We ran TASK on a vacant O site near the interface of the HfO2/SiO2 stack on the (110) face of Si (1.9 Å into the amorphous SiO2 from interface 1, the upper (110) face of Si against SiO2, at a site bonded to 2 Si) (remark: one site in one model; a metastable level in HSE06; a nearby site is lower; a lower state of another sort isn't counted; the defect moves or rebonds away from this site; not converged with the cell's size; the same calculation in HSE06 missed its lab check) and found that its transition level above valence band of Si (+2/+1) is 0.00 eV.